Computed values

Crystal  Space group  Case  Functional  Remark  Result
beta-yttrium fluoride  -  interstitial Y (Y$_{\mathrm{i}}$), in the growth limit that most favours this defect  r2SCAN with HSE06 band edges  -  charge-state +3 formation energy (E$_F$ at the VB maximum) -16.36 eV; charge-state +2 formation energy (E$_F$ at the VB maximum) -9.59 eV; charge-state +1 formation energy (E$_F$ at the VB maximum) -1.97 eV; charge-state 0 formation energy (E$_F$ at the VB maximum) 6.27 eV; charge-state -1 formation energy (E$_F$ at the VB maximum) 15.43 eV; charge-state -2 formation energy (E$_F$ at the VB maximum) 24.88 eV
rhombohedral MgCaSe$_2$  R$\bar{3}$m  interstitial Mg (Mg$_{\mathrm{i}}$)  r2SCAN with HSE06 band edges  further charges may be stable  zero-phonon line for hole capture in charge state +1 2.53 eV; structural relaxation energy after a defect of charge +1 captures a hole 1.15 eV; mean phonon energy ħω for hole capture at q = +1 22 meV; Huang–Rhys factor S (lower bound, hole capture, q = +1) 51.8; classical barrier for nonradiative hole capture in charge state +1 0.41 eV; peak photon energy emitted if hole capture by the +1 charge state is radiative 1.38 eV
tetragonal SiO$_2$ (silica)  I$\bar{4}$2d  Si-site Al (Al$_{\mathrm{Si}}$)  r2SCAN with HSE06 band edges  further charges may be stable  full width at half maximum of the emission band at 300 K for electron capture at charge 0 0.88 eV
orthorhombic ErPS  Pnma  (100)-oriented surface, outermost layer P, subsurface ErS  r2SCAN  -  surface energy γ 0.8 J/m²
monoclinic HfCu$_2$Te$_3$  C2/m  neutral Cu vacancy (V$_{\mathrm{Cu}}$), under Cu-rich conditions, 4i site with fractional coordinates 0.29, 0, 0.58  r2SCAN  -  E$_f$ 0.0 eV
triclinic SnZnCu$_2$SeS$_3$  P1  Cu vacancy (V$_{\mathrm{Cu}}$), 1a (0.21, 0.74, 0.47)  HSE06  -  (0/-1) level relative to the valence band maximum 0.06 eV; (0/-1) level's depth below the conduction band minimum 1.10 eV
monoclinic hafnium oxide  -  O vacancy paired with Hf-site La (V$_{\mathrm{O}}$–La$_{\mathrm{Hf}}$)  r2SCAN  -  E$_{bind}$ for (La$_{\mathrm{Hf}}$–V$_{\mathrm{O}}$)$^{+2}$ from La$_{\mathrm{Hf}}^{0}$ + V$_{\mathrm{O}}^{+2}$ (positive = bound) 0.57 eV; E$_{bind}$ for (La$_{\mathrm{Hf}}$–V$_{\mathrm{O}}$)$^{+1}$ from La$_{\mathrm{Hf}}^{-1}$ + V$_{\mathrm{O}}^{+2}$ (positive = bound) 1.35 eV; E$_{bind}$ for (La$_{\mathrm{Hf}}$–V$_{\mathrm{O}}$)$^{0}$ from La$_{\mathrm{Hf}}^{-1}$ + V$_{\mathrm{O}}^{+1}$ (positive = bound) 1.03 eV; E$_{bind}$ for (La$_{\mathrm{Hf}}$–V$_{\mathrm{O}}$)$^{-1}$ from La$_{\mathrm{Hf}}^{-1}$ + V$_{\mathrm{O}}^{0}$ (positive = bound) 0.46 eV; E$_{bind}$ for (La$_{\mathrm{Hf}}$–V$_{\mathrm{O}}$)$^{-2}$ from La$_{\mathrm{Hf}}^{-1}$ + V$_{\mathrm{O}}^{-1}$ (positive = bound) 0.29 eV
RbCuO2  Cmcm  (100) surface, ending in RbCuO2 over RbCuO2, from the bulk band edges  r2SCAN  -  IP 4.2 eV